Computed values

SrRuAgP (space group P4/nmm) by MACE-MPA-0 (machine-learned potential) → lowest optical phonon frequency at Γ (imaginary shown as negative) 29.79 cm-1
Y5P4S, film, in (100) orientation,, approx. thickness: 9 Å, orientation: {310} (parent cubic basis) by PBEsol → D(E) averaged from about 0.2 eV below to about 0.2 eV above EF 0.241 states/eV per atom
CoPt3 (space group Pm-3m), Ti substituting for Co, 1 in 8 by LDA → D(E) averaged from about 0.4 eV below to about 0.4 eV above EF 1.366 states/eV per atom, near-EF spin polarization -39.99 %, total magnetization of the cell 17.62 μB, largest local magnetic moment (spin contribution) 1.842 μB
BaPd6Sb4 (space group P-6m2), Ge substituting for Sb (9-fold site), 1/12 substitution by r2SCAN+SOC → D(E) averaged from about 0.4 eV below to about 0.4 eV above EF 0.471 states/eV per atom